DFT results

ordered Cd0.6Hg0.4Te (R3m, rhombohedral)
functional: r²SCAN
remark: without LO-TO splitting
top zone-centre optical mode: 153 cm-1

Mo2WH3 (Cmcm)
functional: RPA@r²SCAN
heat of formation: 0.11 eV/atom

solid hydrogen peroxide (HO) (P4_12_12, tetragonal), under 6 GPa
functional: HSE06+BSE
binding energy of the lowest Q = 0 exciton: 3.400 eV
energy of the lowest optically active exciton: 4.410 eV
refractive index at 589 nm including excitonic effects: 1.655

BaZn2Ni (R3m, rhombohedral)
functional: HSEsol
density of states N(E) averaged over approximately EF ± 0.2 eV: 0.547 states/eV per atom
mean Fermi velocity ⟨vF⟩: 5.352 10⁵ m/s

ordered Sn0.5Ge0.5 (P3m1, trigonal)
functional: GFN1-xTB (tight binding)
remark: without LO-TO splitting
top zone-centre optical mode: 240 cm-1

TaRuIrAl (Pmmm, orthorhombic)
functional: r²SCAN
density of states N(E) averaged over approximately EF ± 0.2 eV: 0.441 states/eV per atom
mean Fermi velocity ⟨vF⟩: 5.122 10⁵ m/s
VRH shear modulus G: 109.1 GPa
Young's modulus (Voigt–Reuss–Hill average): 287.1 GPa
Poisson's ratio from the Hill-averaged bulk and shear moduli: 0.315
longitudinal sound velocity vl (polycrystalline): 5.366 km/s

AgAuCuTaTe4 (P222, orthorhombic)
functional: PBEsol
speed of sound (shear waves, polycrystal): 1.466 km/s
elastic Debye temperature θD: 158.7 K

wurtzite cadmium selenide, under 8 GPa
functional: PBEsol
remark: without LO-TO splitting
top zone-centre optical mode: 225 cm-1

V4FeW3 (Im-3m, cubic), sheared by +5.4% between the [110] and [001] axes
functional: HSE06
computed energy band gap: 0.00 eV

Pb3CdS4 (Pmmm, orthorhombic)
functional: HSE06
remark: doubtful
conduction-band effective mass: 0.29 m0

CrFe5Ir2N2 (I4/mmm, tetragonal)
functional: PET-OMat-S (machine-learned potential)
VRH shear modulus G: 73.18 GPa
Young's modulus (Voigt–Reuss–Hill average): 176.4 GPa
highest zone-center phonon frequency of the computed cell: 608.9 cm-1
Poisson's ratio from the Hill-averaged bulk and shear moduli: 0.206
longitudinal sound velocity vl (polycrystalline): 4.211 km/s
speed of sound (shear waves, polycrystal): 2.563 km/s

rhombohedral double perovskite Ba2BiTaO6
functional: r²SCAN
a: 6.094 angstrom
lattice parameter c: 14.72 angstrom
calculated density: 8.005 g/cm3
nearest-neighbor distance averaged over all atoms: 2.177 angstrom
average distance d_avg from Ba to the 3 nearest atoms: 2.728 angstrom